DFT results

V4W3 in R-3m
functional: GGA-PBEsol
volume per atom: 14.1 Å³ per atom